Calculated properties

orthorhombic silver(III) oxide (Fdd2) by DD-RSH-CAM+SOC → theoretical energy band gap 2.23 eV